Simulation summary

compound, space group, system, theory, remark, result, experiment
A15 AuTa3, -, "niobium incorporated on the gold sublattice (Nb_Au), 1 in 8", r²SCAN, -, density of states within about 0.4 eV of the Fermi level 0.977 states/eV per atom, -
Sc2CrIr5B2, P4/mbm, "Ga substituting for B, 1 in 8", r2SCAN+rVV10, -, density of states within about 0.4 eV of the Fermi level 0.379 states/eV per atom; spin polarisation near the Fermi level 53.87 %; net spin moment of the cell 11.31 μB; largest spin moment on one atom 2.780 μB, -
Zr5Te4, I4/m, "Bi substituting for Zr (12-fold site), 1 in 15", SOGGA, -, density of states within about 0.4 eV of the Fermi level 0.601 states/eV per atom, -
YTaN2, P63/mmc, "Lu substituting for Y, 1 in 8", SCAN+rVV10, -, density of states within about 0.4 eV of the Fermi level 0.034 states/eV per atom, -
Ag2RuFeO8, "I-4, no. 82", -, GGA-PBEsol, -, density of states within about 0.4 eV of the Fermi level 0.337 states/eV per atom; spin polarisation near the Fermi level 29.26 %; largest spin moment on one atom 0.792 μB, -
Sc2AuAl3, R-3m, "neutral C interstitial, 24-atom cell", r2SCAN+SOC, -, density of states within about 0.4 eV of the Fermi level 0.539 states/eV per atom, -
CaTiSb2, R-3m, "Zr substituting for Ti, 1 in 7", GGA-PBEsol, -, density of states within about 0.4 eV of the Fermi level 0.466 states/eV per atom, -
CuSrO2, "Cmcm, no. 63", -, r2SCAN+D3(BJ)-ATM, -, density of states within about 0.4 eV of the Fermi level 0.176 states/eV per atom, -
RhMg4Ca, "Pmma, no. 51", "neutral magnesium on the calcium site (Mg_Ca), 24-atom cell", OFR2, -, density of states within about 0.4 eV of the Fermi level 0.513 states/eV per atom, -
Ca5Si2Bi, "Fmmm, no. 69", "neutral calcium on the bismuth site (Ca_Bi), 32-atom cell", OFR2, -, density of states within about 0.4 eV of the Fermi level 0.414 states/eV per atom, -
Zr2Hf4C3N3, "Pmm2, no. 25", -, mBEEF, -, density of states within about 0.4 eV of the Fermi level 0.238 states/eV per atom, -
Li6Ni, "C2/m, no. 12", -, MS-PBEl, -, density of states within about 0.4 eV of the Fermi level 0.440 states/eV per atom, -
1T-VS2, P-3m1, "Cl substituting for S, 1 in 18", rVV10, -, density of states within about 0.4 eV of the Fermi level 0.650 states/eV per atom; spin polarisation near the Fermi level 7.99 %; net spin moment of the cell 2.191 μB; largest spin moment on one atom 0.446 μB, -
Pd5AuAs, P4/mmm, -, HSE, -, density of states within about 0.4 eV of the Fermi level 0.332 states/eV per atom, -
Ag3Cu2Sc, "Imm2, no. 44", -, MS2, -, density of states within about 0.4 eV of the Fermi level 0.530 states/eV per atom, -
NiCo, "P-6m2, no. 187", -, GGA-PBEsol, -, density of states within about 0.4 eV of the Fermi level 1.131 states/eV per atom; spin polarisation near the Fermi level -68.68 %; largest spin moment on one atom 1.633 μB; orbital moment of the most magnetic element 0.063 μB, "NiCo (Fm-3m): ordered moment 1.8 μB (for Co, neutron diffraction)"
NiCo2HfSi5, "P3m1, no. 156", "gallium incorporated on the silicon sublattice (Ga_Si) (site 5 of 5), 1 in 20", AM05, -, density of states within about 0.4 eV of the Fermi level 0.403 states/eV per atom, -
InRu3Zr2, "P4/mmm, no. 123", "neutral carbon interstitial (C_i), 24-atom cell", GGA-PBEsol, -, density of states within about 0.4 eV of the Fermi level 0.404 states/eV per atom, -
Y2ZnAl, P4/mmm, -, r2SCAN+SOC, -, density of states within about 0.4 eV of the Fermi level 0.562 states/eV per atom, -
MgPd3In3, R-3m, "Ag substituting for In, 1 in 12", TM, -, density of states within about 0.4 eV of the Fermi level 0.393 states/eV per atom, -
RhOsSrBaO6, "R3, no. 146", -, OFR2, -, density of states within about 0.4 eV of the Fermi level 0.302 states/eV per atom; spin polarisation near the Fermi level 28.48 %; largest spin moment on one atom 1.664 μB; energy of mixing from Sr2OsRhO6 and Ba2OsRhO6 in the R-3 structure 8.905 meV/atom, -
Ga3BN2As2, "Cm, no. 8", "neutral interstitial arsenic (As_i), 32-atom cell", vdW-DF-cx, -, density of states within about 0.4 eV of the Fermi level 0.121 states/eV per atom, -
Ta2N, "P-31m, no. 162", "tungsten incorporated on the tantalum sublattice (W_Ta), 1 in 18", AM05, -, density of states within about 0.4 eV of the Fermi level 0.411 states/eV per atom, -
Ni3Fe4, "P-1, no. 2", "neutral iron monovacancy (V_Fe) (site 1 of 5), 28-atom cell", HSE, "doubtful: the cells may be in different spin or electronic states, so their differences needn't come from the stated change", density of states within about 0.4 eV of the Fermi level 0.369 states/eV per atom; spin polarisation near the Fermi level -43.90 %; net spin moment of the cell 54.61 μB; largest spin moment on one atom 3.271 μB, -
Ni2CoFe4, "Fmm2, no. 42", -, BEEF-vdW, -, density of states within about 0.4 eV of the Fermi level 0.990 states/eV per atom; spin polarisation near the Fermi level -45.21 %; largest spin moment on one atom 2.650 μB, -
Nb3Te4, "P63/m, no. 176", "tin incorporated on the niobium sublattice (Sn_Nb), 1 in 12", HSE, -, density of states within about 0.4 eV of the Fermi level 0.301 states/eV per atom, -
W3MoCrN5, P3m1, -, r2SCAN+SOC, -, density of states within about 0.4 eV of the Fermi level 0.639 states/eV per atom, -
Al6CoRh2Ru3, "Immm, no. 71", "neutral cobalt on the ruthenium site (Co_Ru) (site 2 of 2), 24-atom cell", GGA-PBEsol, -, density of states within about 0.4 eV of the Fermi level 0.413 states/eV per atom, -
ZnCaBa4, "P4/mmm, no. 123", -, HISS, -, density of states within about 0.4 eV of the Fermi level 1.119 states/eV per atom, -
Mn2ZrLiSe6, "P-3m1, no. 164", "neutral selenium monovacancy (V_Se) (next to 3 Zr), 30-atom cell", r²SCAN, -, density of states within about 0.4 eV of the Fermi level 0.448 states/eV per atom; spin polarisation near the Fermi level 63.58 %; largest spin moment on one atom 3.811 μB, -
ordered Hf0.5Ti1.5C, "P-3m1, no. 164", "neutral titanium monovacancy (V_Ti), 36-atom cell", HSE12s, -, density of states within about 0.4 eV of the Fermi level 0.521 states/eV per atom, -
rhombohedral V2O3, -, "phosphorus incorporated on the oxygen sublattice (P_O), 1 in 24", GAM, doubtful: the result may owe much to the strain of another method's geometry, density of states within about 0.4 eV of the Fermi level 0.677 states/eV per atom, -